1. Mg₂HfTi₂CN₄ in C2/m, no. 12: r²SCAN density 6.23 g/cm³, energy above competing phases 131 meV/atom, cohesive energy 5.97 eV/atom, states at Fermi level 0.02 per eV per atom
2. Al6As4S3 in Cmc21: r²SCAN+rVV10 density 3.13 g/cm³, energy above competing phases 29 meV/atom, cohesive energy 4.21 eV/atom
3. Li₂PbZn₃O₆ in P31m, no. 157: r²SCAN+rVV10 density 5.95 g/cm³, energy above competing phases 39 meV/atom, cohesive energy 3.98 eV/atom
4. Zr₄TiAgIn₂ in I4/mcm, no. 140: r²SCAN density 7.23 g/cm³, energy above competing phases 58 meV/atom, cohesive energy 4.61 eV/atom, states at Fermi level 0.64 per eV per atom
5. Ti₂W₄CdBi₂ in I4/mmm, no. 139: r²SCAN density 12.30 g/cm³, cohesive energy 5.22 eV/atom, states at Fermi level 0.527 per eV per atom
6. MgZnBe₂Se₄ in Pc, no. 7: r²SCAN density 4.27 g/cm³, energy above competing phases 30 meV/atom, cohesive energy 3.63 eV/atom
7. K2CuAs in Cmcm: r²SCAN+rVV10 density 3.33 g/cm³, energy above competing phases -27 meV/atom, cohesive energy 2.71 eV/atom
8. AgGa₅Se₈ in P1, no. 1: r²SCAN+rVV10 density 5.30 g/cm³, energy above competing phases 11 meV/atom, cohesive energy 3.48 eV/atom